[rev-vdW-DF2] the reaction Rh(cod)(Cp)* → Rh(cyclo[CCHCHCHCH])(cod)* + H* on Rh(111) precovered with 7.6 CO per nm², 1.57 nm² cell, cod: 1,5-cyclooctadiene (remark: this method missed its lab check on clean surfaces' barriers): activation barrier from the adsorbed reactant = 0.94 eV, energy of the transition state less that on the clean surface, both relative to the gas = -0.51 eV